Calculated properties

Compound, Symmetry, Case, Functional, Remark, Result
Si-N bond breaking by HF(aq) in SiCN modeled as a SiF3-N(CH3)2 cluster, -, "3 additional explicit water molecules, 1 M etchant, associative pathway, not the lowest path found", ωB97M-V/SMD//B3LYP-D4, "this method missed its lab check; rough, as a constrained structure stands in for a saddle; ωB97M-V's Si-N barriers are far below those from measured etch rates", largest free energy barrier at 25 °C measured from the reactants or any preceding minimum 62.8 kJ mol⁻¹
cubic Sc2O3, "Ia-3, No. 206", "H in an interstitial position next to an O vacancy defect, charge -1, atom: Sc with 1 H at 1.99 Å and 5 O at 2.08 to 2.26 Å, 2.0 Å from the defect", HSE06 ΔSCF on r2SCAN geometries, "such values missed their lab check, which had only other elements", Sc 2p core-level shift relative to the same site in the perfect crystal -1.97 eV; Sc 2p binding energy minus its site-averaged value in the defect-free lattice -2.00 eV
in-plane Cu diffusion at the Al(111)/TiN(111) coincidence interface (Ti-terminated TiN), -, "lattices matched 13:12 by surface cells, in-plane rotation 16.1°, TiN lattice strained to fit by -1.7% and -1.7%", PBEsol, the same calculation in r2SCAN missed its lab check; an idealized interface, "ΔE_seg (reference: most stable solute site in bulk Al, negative = segregation favored) -0.16 eV"
gaseous CoF(NH2), -, name: amidofluorocobalt, G0W0@ωB97X-D3(BJ)//ωB97X-D3(BJ), not checked against measurements, "IE of occupied level 19, numbered from the top with degenerate levels merged 26.2 eV; IE of occupied level 20, numbered from the top with degenerate levels merged 34.4 eV"
"In-Ga-Zn oxide (amorphous, 1:2:1 metal atomic ratio)", -, "O atom (bonded to 1 In, 1 Ga and 1 Zn; 2.12 Å from the defect) at interstitial H (charge -1; as a hydroxyl; nearest metals Ga at 2.4 Å, Ga at 2.4 Å, In at 2.8 Å, Ga at 2.9 Å and Ga at 3.0 Å)", r2SCAN, "such values missed their lab check; a learned potential made the glass; it may ionize in a larger cell; metals trap two of the electrons, and in HSE06 such forms are almost never as stable as charge +1; includes a lasting rearrangement of the glass", ¹⁷O quadrupolar coupling constant C_Q -3.17 MHz; η (EFG) 0.26
Co, P63/mmc, "cleavage through a sheet of Cr on Co sites in the (0001) plane, 4.78 Cr per nm² or 1 per 4 primitive cells of the plane, neutral cell, cut between atomic planes 1.98 Å apart", r2SCAN+rVV10 on rescaled PBEsol geometries, the same calculation in PBEsol missed its lab check, segregation energy per Cr atom from the bulk to the relaxed fracture surface (negative for an embrittler) -0.11 eV; relative change in relaxed work of separation with respect to the pure crystal -1.7 %
monoclinic ZrO2, "P21/c, No. 14", "Ti incorporated on the Zr sublattice next to Ca incorporated on the Zr sublattice, q = -1, S = 1/2, approximately C1 symmetry", PBEsol on HSE06 geometries, this charge is never the stable one, total calcium spin population 0.01 electrons; total oxygen spin population 1.02 electrons; total titanium spin population -0.01 electrons; total zirconium spin population -0.01 electrons
a-Ga-Zn-O (cation ratio Ga:Zn = 2:1), -, "O atom (bonded to 2 Ga and 1 Zn; 3.12 Å from the defect) at an O vacancy (charge +2; the missing O was bonded to 2 Ga and 2 Zn; nearest metals Ga at 2.1 Å, Zn at 2.2 Å, Ga at 2.4 Å, Ga at 3.5 Å and Zn at 3.5 Å)", LAK on r2SCAN geometries, such values missed their lab check; a learned potential made the glass; includes a lasting rearrangement of the glass, ¹⁷O quadrupolar coupling constant C_Q 4.95 MHz
bare anatase TiO2(101), -, "F atom (in C4F6; bonded to C; F-C 1.34 Å; one of 3 alike) of reacted hexafluorobutadiene (rearranged), coverage 0.86 per nm²", PBEsol ΔSCF on r2SCAN+rVV10 geometries, "its lab check passed, but had no case like this; other products may be lower", "EB(F 1s) (adsorbate-free surface E_vac = 0, calibrated to one experimental line) 693.40 eV"
fully strained Si0.75Ge0.25 on Si(001), -, Si atom (bonded to 3 Si at 2.35 to 2.40 Å; 2.1 Å from the defect's centre; 7.6 Å into the Si from the other interface) at a Si vacancy (charge -1; spin moment 1 μB; 7.5 Å into the Si from the interface) in a stack, PBEsol ΔSCF on HSE06 geometries, atoms' shifts narrowly missed their lab check; one small model of the interface; the frozen core made Si's shifts 12% too large in test molecules; includes this model's interface dipole, "silicon 2p chemical shift excluding final-state screening, referred to the average photoemission line inside the Si0.75Ge0.25 without the defect -0.43 eV"
hydroxylated m-HfO2(-111) with 2.3 terminal and 2.3 bridging OH groups per nm², -, "reaction O-H* + SiMe3(OMe) → O-SiMe3* + MeOH (first ligand exchange), cell cross-section 1.31 nm² parallel to the surface", RPBE//r2SCAN+rVV10, "r2SCAN+rVV10 missed its lab check on barriers; the barrier may be largely the molecule's release from another site; the path ends above the lowest product, and the step's own rise may be far lower; the saddle covers only part of the step", "overall reaction barrier, maximum energy rise from any state to a subsequent state, including product desorption 1.45 eV"
gaseous PO, -, name: phosphorus monoxide, binary-encounter-Bethe (BEB) theory on G0W0 levels//ωB97X-D3(BJ), not checked against measurements, Maxwellian electron-impact ionization rate coefficient at Te = 2 eV 1.8e-16 m³/s; Maxwellian electron-impact ionization rate coefficient at Te = 3 eV 1.2e-15 m³/s; Maxwellian electron-impact ionization rate coefficient at Te = 5 eV 6.9e-15 m³/s; Maxwellian electron-impact ionization rate coefficient at Te = 10 eV 3.4e-14 m³/s
"amorphous Si2N2O with 1.7 NH2, 3.4 OH and 3.4 NH per nm²", -, "band of the Si-O stretch of OH bonded to Si (the higher in wavenumber of 2 such; 3 modes per cell), 1.2 nm² cell", PBEsol, "not checked against measurements; one small patch, and a learned potential made the glass; rough, from few k-points", per-cell infrared absorption intensity summed over x and y in the surface plane 490 km/mol
the gas-phase ligand exchange NiHCl + SiH4 → NiH2 + SiH3Cl, -, -, PW6B95-D3(BJ)//ωB97X-D3(BJ), not checked against measurements; the saddle lies below the separated products, ΔH‡(298 K) relative to separated reactants on the triplet surface 40.9 kJ mol⁻¹
bare rutile GeO2(110), -, "etch step *OH + *OH → *O + H2O(g) (H2O forming from OH and a neighbouring OH; once the site has reacted with 2 HF), 1.07 nm² cell", HSE06-D3(BJ)//r2SCAN+rVV10, not checked against measurements; other bonds change too; sensitive to the slab's thickness; the initial surface may have a lower form, "reaction energy (to the separated products, at the best site found) 1.98 eV"
AlN, -, "Al vacancy defect next to S incorporated on the N sublattice, charge 0, spin 1, about Cs symmetry, nucleus: Al with 4 N at 1.88 to 1.89 Å, 1.89 Å from the atom with the most spin, mean of 2 alike", PBEsol on HSE06 geometries, -, e²qQ/h of ²⁷Al 3.84 MHz; atomic spin population (Voronoi partitioning) 0.005 electrons